When a hexagonal MoSe$_{2}$(0001)/tetragonal NbO$_{2}$(100) stack is calculated with r²SCAN+rVV10, the work of interfacial separation is 0.35 J/m², the shortest distance across the interface is 3.11 Å and the interfacial dipole shift is 0.84 eV.